Computed values

Formula	Symmetry	Theory	Formation energy per atom [eV per atom]
ScTe4	P4/mcc	OFR2	-0.62